First-principles data

Within rev-vdW-DF2, O2 on O-capped TiN(111), one full O layer on the next layer's N sites (molecular adsorption, coverage 1.08 nm⁻²) (remark: an idealized termination; at best metastable, as a reacted form is lower in r2SCAN+rVV10; a bond of the surface opens) is found to have a d_min(O_ads-Ti_surf) of 1.80 angstrom.
Within r²SCAN+rVV10, H2O2 adsorbed on bare TiSi2(001), Strukturbericht type C54 (molecular adsorption, coverage 0.64 nm⁻²) (remark: the thin slab distorts; the surface is metastable, as it has a lower form; at best metastable, as a reacted form is lower in r2SCAN+rVV10) is found to have a d_min(O_ads-Ti_surf) of 2.14 angstrom, a largest O-O bond length change upon adsorption of 0.040 angstrom and a maximum adsorption-induced O–H bond length change of 0.018 angstrom.